DFT results

[rev-vdW-DF2] Al–CH₃CH(CH₂)CH₃ bond cleavage, Al(CH₃CH(CH₂)CH₃)* → Al* + CH₃CH(CH₂)CH₃*, on Al/Sc-terminated Al₃Sc (111) (remark: this method puts whole depositions too far uphill): Δ_rE for separately adsorbed species = 0.27 eV
[optB88-vdW//rev-vdW-DF2] elementary step CNH* → NH* + C* on NiSi(111) with mixed Ni/Si termination (remark: not checked against measurements; the surface itself rearranges): Δ_rE for separately adsorbed species = -0.43 eV
[r2SCAN+rVV10] Ir(111) with a terrace O coverage of 1.0 nm⁻², etch step *IrO + *O → IrO2(g) (the Ir is an adatom, and takes O from the terrace), 1.02 nm² supercell (remark: not checked against measurements; the open-shell product is less sure): ΔE_rxn including desorption of the products = 4.66 eV, product desorption energy = 4.08 eV
[rev-vdW-DF2//r2SCAN+rVV10] hydroxylated monoclinic ZrO2(-111), with 4.5 bridging OH per nm², reaction O-H* + HfCl4 → O-HfCl3* + HCl at a full inhibitor layer of acetylacetone (enol) (bound by Hacac + OH* → C5H7O2* + H2O; 3.0 per nm²), less one molecule per cell,, 1.33 nm² cell (remark: not checked against measurements; the reference layer relaxed to a lower form): reaction energy including product desorption, relative to the separated reactants = -0.88 eV
[rev-vdW-DF2//r2SCAN+rVV10] clean TiSi₂(001) with the C54 structure, reaction MoO2Cl2 → MoOCl2* + O* at a full inhibitor layer of butanal (bound by butanal → C4H7O* + H*; 3.8 per nm²), surface cell area 1.57 nm² (remark: not checked against measurements; other bonds change too; the inhibitors move aside, over an unknown barrier; the slab has a lower form): adsorbed-product state energy with respect to the isolated reactants = -2.14 eV
[r2SCAN on r2SCAN+rVV10 geometries] hydrogenated amorphous silicon carbonitride (SiCN:H) with 39% H (modelled as Si36N22C28H54), reaction Si-C + NH3 → Si-NH2 + H-C of one molecule with one Si-C bond, lowest found in a search over such bonds (remark: the same calculation in r2SCAN+rVV10 missed its lab check on reaction energies; the glass is a bond-switching model): Δ_rE relative to the infinitely separated molecule and glass, negative if exoergic = -1.38 eV
[HSE06-D3(BJ)//r2SCAN+rVV10] OH-terminated amorphous SiO₂ (4.1 OH nm⁻²), reaction O-H* + Hf(NMe2)4 → O-Hf(NMe2)3* + HNMe2 (Hf(NMe2)4 = tetrakis(dimethylamido)hafnium) at a full inhibitor layer of HCOOH (bound by HCOOH + OH* → CHO2* + H2O; 4.1 per nm²), less one molecule per cell,, surface cell area 1.45 nm² (remark: not checked against measurements; one patch of a glass that a learned potential made; the slab has a lower form): adsorbed-product state energy with respect to the isolated reactants = -1.91 eV, reaction energy including product desorption, relative to the separated reactants = -1.45 eV
[optB88-vdW//rev-vdW-DF2] surface decomposition of CH₃OH* to CH₃O* + H* on the Si termination of Mo₃Si(110) (remark: not checked against measurements): Δ_rE for separately adsorbed species = -0.30 eV
[r2SCAN+rVV10] amorphous Ta2O5 with 4.7 OH per nm², reaction O-H* + Ru(EtCp)2 → O-Ru(EtCp)* + EtCpH (Ru(EtCp)2 = bis(ethylcyclopentadienyl)ruthenium) at a full inhibitor layer of trimethoxy(propyl)silane (bound by Si(nPr)(OMe)3 + H* → SiC5H13O2* + CH4O; 1.6 per nm²), 1.27 nm² cell (remark: not checked against measurements; one patch of a glass that a learned potential made; the separated products may be too high; the slab has a lower form): reaction energy including product desorption, relative to the separated reactants = 1.63 eV
[optB88-vdW//rev-vdW-DF2] decomposition of chemisorbed or physisorbed SiClI₂ to surface-bound SiI₂ and Cl on Co/Si-terminated CoSi₂(110) (remark: not checked against measurements; an adsorbate has partly split): Δ_rE for separately adsorbed species = 0.08 eV
[RPBE//r2SCAN+rVV10] Rh(111) with a terrace F coverage of 4.0 nm⁻², etch step *RhF3 + *F → RhF4(g) (the Rh is an adatom, and takes F from the terrace), 0.99 nm² supercell (remark: not checked against measurements; its electronic state is in doubt; r2SCAN+rVV10's magnetism here may be an artefact): energy change of the surface reaction up to the adsorbed products, without desorption = 0.00 eV, energy of reaction forming the adsorbed product, lowest-energy structure found = -0.11 eV
[r2SCAN+rVV10//rev-vdW-DF2] reaction Al(CH3)(Cp)* → Al(CH3)* + (Cp)* on Al-terminated γ-TiAl(110) (remark: this method puts whole depositions too far uphill; the slab's lower magnetic state isn't used): Δ_rE for separately adsorbed species = -0.18 eV
[rev-vdW-DF2] loss of one I atom from adsorbed SiIN(CH₃)₂ to the surface, forming SiN(CH₃)₂* and I*, on Si-terminated WSi₂(112) in the tetragonal phase (remark: not checked against measurements): Δ_rE for separately adsorbed species = -0.16 eV
[optB88-vdW//r2SCAN+rVV10] hydroxyl-covered wurtzite ZnO(0001) (bridging OH coverage 5.6 nm⁻²), reaction aniline → NHPh* + H* (by N-H scission), surface cell area 1.08 nm² (remark: not checked against measurements; the polar slab has an unscreened field): adsorbed-product state energy with respect to the isolated reactants = -1.19 eV
[optB88-vdW//rev-vdW-DF2] the reaction Mo(N(CH3)2)4* → Mo(CH3NCH2)(N(CH3)2)3* + H* on Mo(110) (remark: this method puts whole depositions too far uphill): Δ_rE for separately adsorbed species = -1.07 eV
[RPBE//r2SCAN+rVV10] clean AlN(0001) with N adatoms, reaction 2 N (adatoms) → N2(g) (desorption of a group V dimer) at two adatoms in neighbouring hollows (bare N and bare N), not counting the cost of moving one adatom there from the 2×2 pattern, 1.00 nm² cell (remark: not checked against measurements): overall reaction energy, products separated = 2.60 eV